Relaxed structures from a DFT study of the gas-phase silylation W((CH3)3CN)2(N(CH3)2)2 + SiH4 → W((CH3)3CN)2(N(CH3)2)(SiH3) + HN(CH3)2

They can include metastable forms and fragments. Learned potentials proposed many of the starting structures.

The products' complex (12 C, 34 H, 4 N, 1 Si and 1 W atoms, singlet), relaxed in ωB97X-D3(BJ):
52
pbc="F F F"
W -0.127 -0.391 0.415
C -1.274 3.124 0.031
H -1.259 4.192 -0.244
H -1.538 2.533 -0.858
H -2.059 2.969 0.788
C 0.087 2.678 0.578
C 0.443 3.479 1.839
H 0.515 4.555 1.615
H 1.41 3.142 2.246
H -0.326 3.335 2.614
C 1.178 2.852 -0.486
H 2.151 2.513 -0.096
H 1.27 3.908 -0.788
H 0.939 2.247 -1.373
N 0.008 1.278 0.942
C -1.214 0.739 -3.211
H -2.189 0.744 -2.699
H -1.389 0.708 -4.298
H -0.693 1.677 -2.97
C -0.383 -0.471 -2.76
C 1.008 -0.429 -3.41
H 1.606 -1.297 -3.093
H 0.924 -0.443 -4.509
H 1.544 0.484 -3.111
C -1.104 -1.775 -3.133
H -1.24 -1.852 -4.224
H -2.095 -1.815 -2.655
H -0.521 -2.644 -2.789
N -0.203 -0.435 -1.333
C -0.8 -2.517 2.803
H -1.075 -2.785 3.837
H -1.599 -2.849 2.124
H 0.132 -3.033 2.535
N -0.587 -1.072 2.653
C 0.441 -0.579 3.582
H 0.204 -0.85 4.626
H 1.402 -1.029 3.299
H 0.518 0.511 3.483
C 2.839 -0.953 0.819
H 3.215 -0.727 -0.201
H 2.843 -0.013 1.391
H 3.564 -1.644 1.292
N 1.508 -1.524 0.802
C 1.457 -2.782 0.083
H 0.415 -3.136 -0.013
H 1.866 -2.699 -0.946
H 2.018 -3.577 0.613
Si -2.65 -0.837 0.346
H -3.359 -0.724 1.669
H -2.949 -2.239 -0.094
H -1.461 -0.595 2.853
H -3.412 0.047 -0.583
